Computed values

Calculations on an oxygen vacancy in a stack of a-ZrO2 between two TiN(001) electrodes (N = 8.6×10¹³ cm⁻², a-ZrO2 site coordinated to 4 Zr, 7.9 Å from the electrode's outermost plane at interface 1) with HSE06 hybrid DFT (remark: one site in one model; only metastable here) yield a charge state at the electrode's Fermi level of 2 e, a number of Bader electrons that the electrode gains from the defect of 0.80 and a shortest distance across the vacancy, Zr-Zr of 3.44 Å.
With LAK, we obtain for interstitial H in a stack of monoclinic HfO2(010) between W(110) electrodes with 5.6 more O per nm² (monoclinic HfO2 side of interface 1, 10.4 Å from the outer electrode plane, sheet density 9.4×10¹³ cm⁻²) (remark: one site in one model; another charge is nearly as low) a charge state at the electrode's Fermi level of -1 e, a number of Bader electrons that the electrode gains from the defect of -0.43 and a Bader charge of the H atom of -0.56 e.
Calculations on an O vacancy in a stack of amorphous HfO2 between TaN(001) electrodes (9.1 Å from the electrode's outer plane at interface 1, in the amorphous HfO2, at a site bonded to 4 Hf, 8.0×10¹³ per cm²) with r2SCAN meta-GGA (remark: one site in one model) yield a charge state at the electrode's Fermi level of 0.00 e, a number of Bader electrons that the electrode gains from the defect of -0.02 and a shortest distance across the vacancy, Hf-Hf of 3.13 Å.
With LAK, we obtain for Al-substituted Si site in an a-SiO2 stack with Mo(110) electrodes on both sides and 1.8 more O per square nanometre (N = 8.9×10¹³ cm⁻², a-SiO2 site coordinated to 4 O, 6.6 Å from the electrode's outermost plane at interface 1) (remark: one site in one model) a charge state at the electrode's Fermi level of -1 e, a number of Bader electrons that the electrode gains from the defect of -0.40 and a Bader charge of the Al atom of 2.61 e.